{"compound": "CsRbSn₂I₆", "space_group": "P4/mmm, No. 123", "method": "PBE+D3(BJ)", "formation energy [eV per atom]": -1.2}
{"compound": "WMoSe₂Te₂", "space_group": "P6̄m2, No. 187", "method": "PBE+D3(BJ)", "formation energy [eV per atom]": -0.3}
{"compound": "TaNbVN₃", "space_group": "P6̄m2, No. 187", "system": "P6̄m2 ordered phase, 14% dissimilar pairs", "method": "PBE", "remark": "doubtful: it includes the strain energy of another functional's geometry", "formation energy [eV per atom]": -1.1}
{"compound": "Ag3SI", "space_group": "R32", "method": "PET-OMAD-S+D3(BJ) (machine-learned potential)", "formation energy [eV per atom]": -0.1}
{"compound": "ScGa₂Al₃N₆", "space_group": "Cm, No. 8", "method": "PBEsol", "formation energy [eV per atom]": -1.2}
{"compound": "ScBiAl₂O₆", "space_group": "P3̄m1, No. 164", "method": "r2SCAN", "formation energy [eV per atom]": -2.8}
{"compound": "TaCoIr", "space_group": "Imma, No. 74", "method": "SevenNet-l3i5 (machine-learned potential)", "formation energy [eV per atom]": -0.4}
{"compound": "Sc2InBi3", "space_group": "P-6m2", "method": "PBEsol", "remark": "doubtful: it includes the strain energy of another functional's geometry", "formation energy [eV per atom]": -0.3}
{"compound": "Zr₂GeSiO₈", "space_group": "I4̄, No. 82", "method": "PBEsol", "formation energy [eV per atom]": -2.9}
{"compound": "ScGaAl₂N₄", "space_group": "P4/mmm, No. 123", "method": "r2SCAN", "formation energy [eV per atom]": -1.2}
{"compound": "InAlS₃", "space_group": "C2/m, No. 12", "method": "PBEsol", "formation energy [eV per atom]": -0.8}
{"compound": "Tb₄CoSb₉", "space_group": "C2/m, No. 12", "method": "PBE", "formation energy [eV per atom]": -0.6}